DFT results

| formula | symmetry | case | functional | remark | result | observed |
|---|---|---|---|---|---|---|
| PdBr2 | R-3 | spin-restricted | r2SCAN+rVV10 | - | E_f -0.40 eV/atom | PdBr2 (P21/c): formation enthalpy = -104.2 kJ/mol (298 K) |
| Tl2SnF6 | Fm-3m | - | r2SCAN+rVV10 | - | shear modulus of elasticity 7 GPa; Young's modulus E 19 GPa | - |
| Fe3Co3SiP2 | P-62m | - | r²SCAN | - | E_f -0.38 eV/atom | - |
| MgIr2 | P63/mmc | - | r²SCAN | - | magnetic moment per atom 0.00 μB/atom | - |
| MnFe2ReO6 | R3 | - | r2SCAN+U | - | calculated E_gap 0.84 eV | - |
| SnIrU | P-62m | - | r²SCAN | - | calculated E_gap 0.00 eV | - |
| Lu3Au3Sb4 | I-43d | - | G0W0 with spin-orbit coupling | - | calculated E_gap 0.94 eV | - |
| ZnMgSrN2 | P3m1 | - | HSEsol | - | mean atomic volume 13.4 Å3/atom | - |
| CdLa2GeO6 | R-3 | - | r²SCAN | - | E_f -2.70 eV/atom | - |
| Cd2AuDy2Ge3 | P63/mmc | - | r²SCAN | - | E_f -0.58 eV/atom | - |
| LiCs2SiS4 | C2/m | - | r²SCAN | - | mean atomic volume 30.9 Å3/atom | - |
| Pb6Rb5O9 | C2/m | - | r²SCAN | - | density 5.81 g/cm^3; signed distance to the hull of all other phases (positive above) 94 meV atom⁻¹; energy of cohesion 3.58 eV/atom; electronic DOS g(EF) 0.28 per eV per atom | - |
| Ni4Fe3As4 | C2/m | - | r²SCAN | - | highest magnetic moment on any atom 2.92 μB; magnetization 0.00 T; Fermi-level spin polarization magnitude 0.0 %; lowest energy among non-FM spin configurations, referenced to FM -58 meV per magnetic atom | - |
| V2CrSi | P42/mmc | - | GGA-PBE | - | E_f -0.47 eV/atom | - |
| Lu7P3S6 | P-31m | spin-restricted | r²SCAN | - | mean atomic volume 22.9 Å3/atom | - |
| Hg3CdSb4 | Pc | - | r²SCAN | - | mean atomic volume 29.8 Å3/atom | - |
| HfIr2Si | P63/mmc | - | r²SCAN | - | E_f -0.92 eV/atom | - |
| UAu3Al4 | P4/mmm | - | GGA-PBEsol | - | Hubbard-I f-to-conduction-band excitation energy 0.3 eV | - |
| Ru8WMg | Amm2 | - | r²SCAN | - | B0 286 GPa | - |
| SrBe5N4 | I-4 | - | r²SCAN | - | E_f -1.06 eV/atom | - |
| filled skutterudite Ru4YP12 | - | - | r²SCAN | - | magnetic moment per atom 0.00 μB/atom | - |
| AlZnLu | R-3m | - | r²SCAN | - | E_f -0.46 eV/atom | - |
| WCsSbO6 | Ima2 | temperature: 1200 | PET-MAD corrected by r2SCAN, by classical dynamics at 300 K | - | linear thermal expansion coefficient at room temperature from molecular dynamics with a DFT-corrected potential 5.8 10⁻⁶/K | - |
| CoSe | P4/nmm | - | GGA-PBEsol | - | E_f -0.29 eV/atom | CoSe (P63/mmc): formation enthalpy = -14.6 kcal/mol (298 K) |
| NiFeO5As | Imma | - | r2SCAN+U | - | magnetic moment per atom 0.38 μB/atom | - |
| Ti5BSb3 | P63/mcm | - | r²SCAN | - | density 6.76 g/cm^3; energy of cohesion 4.81 eV/atom; electronic DOS g(EF) 0.37 per eV per atom | - |
| Na2CoO3 | Cmc21 | - | r2SCAN+U | - | density 3.02 g/cm^3; signed distance to the hull of all other phases (positive above) 63 meV atom⁻¹ | - |
| HfLi2TeO6 | R3 | - | HSE | - | calculated smallest direct band-gap energy Eg,dir 5.63 eV | - |
| InSc2KSe4 | C2/m | - | r2SCAN+rVV10 | - | E_f -1.63 eV/atom | - |
| Al2BaSb2O7 | R32 | - | r²SCAN | - | calculated E_gap 3.78 eV | - |
| AgTmH | P4/mmm | - | r²SCAN | 4f moments left out | magnetic moment per atom 0.11 μB/atom | - |
| RbPbCl2F | Amm2 | - | HSE | - | calculated smallest direct band-gap energy Eg,dir 3.69 eV; density 4.04 g/cm^3; signed distance to the hull of all other phases (positive above) 42 meV atom⁻¹ | - |